[DFT-r2SCAN] TiW₂CrN₂(110) (space group P4mm, tetragonal), 8.4-Å-thick slab: mean nearest-neighbour distance = 2.047 Å, slab thickness d between the centres of the outermost atoms = 6.756 Å, separation of the closest pair of atoms = 1.959 Å
[DFT-r2SCAN] Rh₂Ni₂AsP (space group P4mm, tetragonal), Pt_{Rh} center (next to 1 P), 1 in every 8 substituted: near-Fermi-level density of states (DOS, window half-width ≈ 0.4 eV) = 0.264 states/eV per atom
[DFT-HSE06] NbAu₄(100) (space group I4/m, tetragonal), 9.6-Å-thick slab: WF = 4.97 eV
[EAM (force field)] Au₅Ag₆Cu (space group Immm, orthorhombic): lowest optical phonon frequency at Γ (imaginary shown as negative) = 49.28 cm⁻¹
[r²SCAN+D3(BJ)] SrCa₂Pd₂ (space group P4/mbm, tetragonal), neutral V_{Sr} center, 30-atom simulation cell: near-Fermi-level density of states (DOS, window half-width ≈ 0.4 eV) = 0.432 states/eV per atom
[DFT-r2SCAN] B20 RuGe (space group P213), Li substituting for Ru, 1 in 16: a-axis length = 4.848 Å, ⟨d⟩ from the doped site to its 13 NNs = 2.751 Å, volume change per atom = -0.532 %
[DFT-HSE06] BeCdSi₂P₄ (space group Ama2, orthorhombic): near-Fermi-level density of states (DOS, window half-width ≈ 0.4 eV) = 0.062 states/eV per atom
[HSEsol] perovskite CaHfS₃(100), 7.0-Å-thick slab: calculated Eg = 2.89 eV